First-principles data

According to HSE06, sinoite (Si2N2O) (-0.5% uniaxial strain along [001]) has a calculated direct band gap of 6.602 eV.
According to LAK, Hg2SnGeP4 in I-4 has a calculated direct band gap of 0.559 eV.
At the r²SCAN level, orthorhombic CdCaBaTe3 in Cmcm, orthorhombic shows a calculated direct band gap of 2.042 eV.
At the HSE06 level, trigonal CdS in P3_121, trigonal (remark: doubtful: the cell's symmetry or starting geometry may have kept it from a lower structure) shows a calculated direct band gap of 2.074 eV. Measurements on CdS (P63mc) find a band gap of 2.4 eV (bulk).